Computed values

1. amorphous SiBCN (hydrogen content 8 at.%, cell composition Si$_{28}$B$_{24}$N$_{54}$C$_{8}$H$_{10}$), one CH4 molecule: r2SCAN on r2SCAN+rVV10 geometries (remark: not checked against measurements; the glass is a bond-switching model; for the intact gas, which may also react with the glass; in some cells counted from a lower form of the glass) barrier to diffusion (highest point of the easiest path through the glass, relative to the lowest site, median over 5 cells) 2.25 eV
2. non-crystalline sp² BN, one Ar atom, bottleneck of one cell, ring = 9 B + 9 N, d(bottleneck center–nearest atom) = 2.13 Å in the unperturbed host, guest–host d$_{min}$ = 2.53 Å for Ar···N: rev-vdW-DF2 on r2SCAN+rVV10 geometries (remark: not checked against measurements; the glass is a bond-switching model; bonds of the glass change; counted from a lower form of the glass) barrier to diffusion (highest point of the easiest path through the glass, relative to the lowest site) 1.69 eV
3. Ga$_{2}$O$_{3}$ in non-crystalline form, one H2O molecule: r2SCAN on r2SCAN+rVV10 geometries (remark: not checked against measurements; a learned potential made the glass; for the intact gas, which may also react with the glass; may be too low, as a cell with no path isn't counted; in some cells the gas reacts beyond the saddle, or one of the path's saddles is unconfirmed, so the barrier may be too low, or a lower site may be missing) barrier to diffusion (highest point of the easiest path through the glass, relative to the lowest site, median from one cell) 2.62 eV
4. AlN in non-crystalline form, one Ne atom, in one cell's bottleneck window, ringed by 4 aluminum and 4 nitrogen atoms, centered 1.85 Å from the nearest atom of the unperturbed matrix, closest approach 1.99 Å between neon and aluminum: PBE0-D3(BJ) on r2SCAN+rVV10 geometries (remark: not checked against measurements; a learned potential made the glass; bonds of the glass change; counted from a lower form of the glass) barrier to diffusion (highest point of the easiest path through the glass, relative to the lowest site) 2.78 eV